DFT results

With DFT (LDA), we obtain for the Ga_Sb⁰ defect (site 5 of 5) in Ga4AlSb5 (gallium aluminum antimonide) in Cm, No. 8 (30-atom cell, from the pure elements) (remark: doubtful: it includes the strain energy of another functional's geometry) a formation energy of 1.19 eV.